Calculated properties

formula & symmetry & case & functional & remark & net magnetic moment μ [μ_B/atom] & lab value \\
\hline
RhPt$_2$Ni & P3m1, #156 & - & LAK & - & 0.8 & - \\
Li$_2$FeTe$_2$ & P$\bar{4}$m2, #115 & +1% biaxial strain in the (001) plane & HSEsol & not the ground state & 0.8 & - \\
Fe$_6$Co$_5$Ni & Cmmm, #65 & +1% biaxial strain in the (001) plane, other dimensions held & DFT-PBEsol & - & 2.2 & - \\
CrSiTe$_3$ & - & sheet, +3% biaxial strain in its plane & DFT-PBE & - & 0.6 & - \\
CoZnO$_2$ & P3m1, #156 & -3% biaxial strain in the (0001) plane, other dimensions held & DFT (LDA) & not the ground state & 0.5 & - \\
CsCl-type CoAl & - & - & rSCAN & doubtful & 0.1 & - \\
Ta$_4$Co$_7$Ge$_6$ & Im$\bar{3}$m, #229 & - & DFT (LDA) & - & 0.1 & - \\
VHfCN & P4/mmm, #123 & - & LDA (VWN) & doubtful & 0.0 & - \\
Gd$_2$GaAlO$_6$ & C2/m, #12 & - & DFT-PBEsol & - & 1.4 & - \\
VSnSe$_4$ & - & sheet, +2% uniaxial strain along a shortest lattice vector & DFT-PBEsol & - & 0.1 & - \\
Mn2OS & R-3m & spins alternating (10-11) planes & LDA (VWN) & - & 0.0 & - \\
L12-ordered Fe$_3$Pt & - & +1.2% biaxial strain in the (001) plane & DFT-PBEsol & - & 2.1 & unstrained Fe3Pt (Cu3Au (L1_2) type, ordered, Pm-3m): saturation moment per atom 2.2 μB (extrapolated to 0 K, magnetization) \\
Mn$_2$FeCo & Immm, #71 & +2.4% biaxial strain in the (001) plane & revPBE & - & 1.7 & - \\
CuVOTe & P4/nmm, #129 & - & DFT-PBEsol & - & 0.5 & - \\
MnFe3 & P4/mmm & - & WC & - & 1.8 & - \\
Heusler Ru$_2$FeSn & - & - & AM05 & - & 1.0 & saturation moment per atom 0.825 μB (Heusler, 77 K, in a field of 7 kOe) \\
CoPd & P4/mmm & - & AM05+SOC & - & 1.1 & CoPd (phase not stated): saturation moment per atom 1.16 μB \\
FePtNi & I4mm & - & DFT-PBEsol & - & 1.3 & - \\
PdCo3 & R-3m & - & AM05 & - & 1.4 & - \\
cubic Ni₂RuFe & Fm3̄m & - & DFT-PBE & not the ground state; doubtful & 0.5 & - \\
MnNiAl & P6$_3$/mmc, #194 & +2% uniaxial strain along [1-100], other dimensions held & DFT (LDA) & - & 1.1 & - \\
TaRuAlCo & Pmmm & on the lattice of TaRuIrCo & DFT-PBEsol & - & 0.0 & - \\
K$_2$OsCl$_5$Br & I4mm, #107 & +1.5% biaxial strain in the (001) plane & DFT-PBE & - & 0.2 & - \\
Mg$_2$MnAs$_2$O$_9$ & I4cm, #108 & - & DFT-r2SCAN & - & 0.2 & - \\
VNb2TaO8 & Cmmm & - & DFT-r2SCAN & - & 0.3 & - \\
CuVAsO$_6$ & Cc, #9 & - & DFT-PBEsol & - & 0.1 & - \\
MnNi$_9$Si$_2$ & P4/mmm, #123 & - & DFT-PBE & - & 0.4 & - \\
Cr$_2$VTe$_4$ & C2/m, #12 & -2% biaxial strain in the (001) plane & DFT-PBEsol & - & 1.0 & - \\
CdMnTe$_2$ & P$\bar{3}$m1, #164 & - & DFT-PBE & not the ground state & 1.2 & - \\
Co$_2$Ag & P4/mmm, #123 & - & DFT-PBEsol & - & 1.2 & - \\
NiAg & P63/mmc & - & LAK & doubtful & 0.3 & - \\
PbFe$_2$TiO$_6$ & R3, #146 & +1% biaxial strain in the (0001) plane & DFT-PBEsol & - & 0.0 & - \\